Computed values

Crystal, System, Theory, Remark, Result
AlN (aluminum nitride), "calcium-boron pair (CaAl–BAl), charge 0, spin 1/2, about Cs symmetry, nucleus: N with 1 B at 1.44 Å, 2 Al at 1.89 Å and 1 Ca at 2.25 Å, 3.36 Å from the atom with the most spin", DD-PBE0 on HSE06 geometries, -, isotropic hyperfine parameter A_iso of ¹⁴N 1.23 MHz; nitrogen-14 anisotropic hyperfine parameter (A∥ − a)/2 1.36 MHz; ¹⁴N NQCC 0.99 MHz; ∫(ρ↑ − ρ↓) dV over the atom's Voronoi cell 0.023 electrons
hexagonal germanium oxide, interstitial gold atom (Auᵢ), DD-RSH-CAM, a lower state may be missing; this method missed its lab check on levels, "no-phonon line energy for electron trapping by the defect in charge state +2 5.57 eV; reorganisation energy λ for electron capture by a centre of charge +2 1.19 eV; ⟨ħω⟩ (e⁻ capture, initial q = +2) 63 meV; Huang–Rhys factor (lower bound) for electron capture in the +2 charge state 18.9; classical activation energy for non-radiative electron capture by a centre of charge +2 4.01 eV; PL peak position for radiative electron capture by the +2 charge state 4.37 eV"
Si/Ti-terminated TiSi(210) with O in a subsurface interstitial position, "axes b < c < a, the most weakly bound atom of an adsorbed layer of 10.3 O atoms/nm² (10 per cell), with the others left on the surface, most stable site up to 2.15 Å deep", rev-vdW-DF2, -, maximum host-atom displacement induced by all O atoms in the cell 0.96 angstrom; host-lattice strain energy per cell due to all O atoms 3.85 eV
hydroxylated wurtzite ZnO (0001) bearing 5.6 bridging OH/nm², "reaction O-H* + O-ZnMe* → (O)2Zn* + CH4 (later ligand exchange; following O-H* + ZnMe2 → O-ZnMe* + CH4; the grafted Zn is bonded to one O and one OH of the surface), 1.08 nm² cell", HSE06-D3(BJ)//r2SCAN+rVV10, r2SCAN+rVV10 missed its lab check on barriers; may be largely strain; the polar slab has an unscreened field, activation energy 1.65 eV; back-reaction barrier from the surface-bound products 0.67 eV
reaction Ru(acac)2(CO)₂* → Ru(CH₃C(O)CHC(CH₂)O)(acac)(CO)₂* + H* on Ru(10-15) precovered with 5.9 CO per nm², "1.69 nm² cell, acac: acetylacetonate", RPBE//rev-vdW-DF2, "the reactant is unbound in this method, so this means little", barrier height from the adsorbed reactant to the transition state 1.27 eV
amorphous In-Zn oxide (In:Zn = 1:2), "Zn atom (bonded to 4 O at 1.96 to 2.04 Å) (the lower in coupling of 2 such), defect-free, quenched sample 4", LAK on r2SCAN geometries, such values missed their lab check; a learned potential made the glass, ⁶⁷Zn quadrupolar coupling constant C_Q 15.2 MHz
wurtzite ZnO with Cd on 8.33% of the cation sites, "(0001) film at -3% biaxial strain, one quasi-random Zn44Cd4O48 cell", r2SCAN+rVV10, not checked against measurements, longitudinal acoustic velocity along c (open circuit) 6.88 km/s
low quartz (silicon dioxide), "potassium-carbon pair (Kᵢ–C(Si)), charge 0, spin 1/2, about C1 symmetry, nucleus: C with 3 O at 1.31 to 1.38 Å and 1 K at 3.04 Å, part of the defect and with the most spin", HSE06, -, ¹³C hyperfine tensor eigenvalue with the smallest absolute value 409 MHz; ¹³C hyperfine tensor eigenvalue with the second-largest absolute value 409 MHz; ¹³C hyperfine tensor eigenvalue with the largest absolute value 619 MHz; core polarisation term of the ¹³C isotropic HFCC -70.3 MHz
interstitial H near the interface of HfSiO4 on Si(001), "0.2 Å into the amorphous HfSiO4 from interface 2, the lower (001) face of Si against HfSiO4, bonded to 2 Si at charge +1, bonded to 1 Si at charge -1", HSE06, one site in one model; this method missed its lab check, "Fermi contact coupling of 29Si at the atom carrying the most spin, charge state 0 -231.2 MHz"
"Zn–O bond scission in Zn(OH)(H₂O)₂–OSn(OH)₃ by the HF₂⁻ ion in water (cluster model of In-, Ga-, Zn- or Sn-based oxides like IGZO or ITO)", "3 further explicit waters, etchant at 1 mol/L, a path on which the metal first binds the new group", r2SCAN-D4/SMD//B3LYP-D4, "this method missed its lab check; the metal has fewer neighbors than in many solids, so may react far more easily than its film; the metal may hold too few waters; ωB97M-V's barriers on metals are below measured ones; forms with a further bridge, which can be much lower, were left out", "log₁₀(k_TST/s⁻¹) per bond (25 °C, [etchant] = 1 M) 6.3"
non-crystalline Hf₂Si₂O₅N₂, "reaction Hf-O + H2 → Hf-H + H-O of one molecule with one Hf-O bond, at one 2.11 Å bond picked for a low product, with the attacked Hf bonded to 4 O and 2 N, and the leaving O to 3 Hf at angles of 91° and 122° to the bond", r2SCAN+rVV10, a learned potential made the glass; other bonds change too, reaction-energy zero-point correction ΔZPE (free gas and pristine glass as reference) 0.24 eV
InGaZnO4, "recoiling O atom, layered, Ga/Zn-ordered structure, axes b < a < c, bonded to 1 Ga and 3 In, 182-atom cell at 0 K, kicked about 3° off [100], 62° from pointing at a bonded neighbour, on a line that passes 0.9 Å from the In atom 3.9 Å ahead, one trajectory after a recoil of 14.3 eV", r2SCAN molecular dynamics, -, number of gallium vacancies remaining 0.00; number of indium vacancies remaining 0.00; number of oxygen vacancies remaining 1; number of zinc vacancies remaining 0.00; final count of defect atoms (interstitials + shifted atoms + antisites) 2; number of atoms that replaced another atom of the same element 0.00